Calculated properties

Compound  Symmetry  Case  Theory  Remark  Result
MnBO$_{3}$  C2/c, No. 15  B and Mn on each other's sites, charge: 0  r2SCAN+U  ends as another defect, in which an exchanged atom lies far from the site that it was given  E$_{f}$ (close antisite pair) 3.08 eV
Li$_{2}$MgSi  P-43m, No. 215  P$_{\mathrm{Si}}$ defect  HSE06  -  (+1/0) donor level above the valence band 0.48 eV; (+1/0) donor level below the conduction band 0.02 eV
Zr$_{4}$O  R-3, No. 148  (10-11)-oriented surface, top layer Zr, then Zr, Zr, O, Zr, Zr, Zr and O  r2SCAN  -  mean in-plane tensile surface stress 1.9 N/m
chalcopyrite ZnGeAs2  I-42d  Ge on Zn's site  r2SCAN with HSE06 band edges  -  unpaired electron number in the q = +2 state 0.00; unpaired electron number in the q = +1 state 1; unpaired electron number in the q = 0 state 0.00
orthorhombic ZnGeN$_{2}$  -  C$_{\mathrm{N}}$ defect, 4a site at x = 0.1, y = 0.14, z = 0.39, in equilibrium with the competing phases the host would decompose into  r2SCAN with HSE06 band edges  -  formation energy with the Fermi level at midgap 2.42 eV
Zr$_{2}$NiAs$_{2}$  P6$_{3}$/mmc, No. 194  (0001)-oriented surface, top layer Zr, then As and, on the other side, top layer NiAs, then Zr  r2SCAN  -  surface energy averaged over both terminations 2.11 J/m²; isotropic part of the mean tensile surface stress -0.1 N/m
ZnAl2Se4  I-4  Li on Zn's site  r2SCAN with HSE06 band edges  further charges may be stable  emission bandwidth at 300 K for electron capture by a center of charge 0 0.43 eV
orthorhombic SrRuO$_{3}$  -  dilute Rh solute  r2SCAN  it replaces Ru; with a chemical potential of -1.27 eV for the replaced atom  enthalpy of solution from the pure element -0.54 eV